Crystal, Space group, Functional, Remark, "Energy of mixing ΔE_mix (reference states: IrPS and RhPS, both in space group P213) [meV atom⁻¹]"
rhombohedral Ir₃RhP₄S₄, R3, SCAN, doubtful: it includes the strain energy of another functional's geometry, -0.623